Within r2SCAN, MgTiO2(10-11) surface (R-3m) (remark: perhaps lowered by a distortion) is found to have a surface energy of 1.3 J/m².
Y3TiO6 (Pm) was studied in r2SCAN+U (remark: the magnetic order is undecided), where its net magnetic moment equals 0.0 μB per atom.
Within r2SCAN+rVV10, MnSb2Se5 (P3) (remark: the magnetic order is undecided) is found to have a largest atomic moment of 3.22 μB, a magnetisation of 0.16 T, a size of the spin polarisation at Fermi level of 86 % and a lead of parallel spins over the best other order of 0.0 meV per magnetic atom.
Within r2SCAN, MgCr3S4 (C2/c) is found to have a formation energy of -1.0 eV per atom.
CrIr (P-6m2) was studied in r2SCAN, where its formation energy equals -0.1 eV per atom.
In2TeSe2 (I41md) was studied in r2SCAN+rVV10, where its volume equals 34 Å³ per atom.
Sc2MoN4 (Imma) was studied in r2SCAN, where its net magnetic moment equals 0.0 μB per atom.
K4LiSn2N3 (I4/mmm) was studied in r2SCAN, where its volume equals 27 Å³ per atom.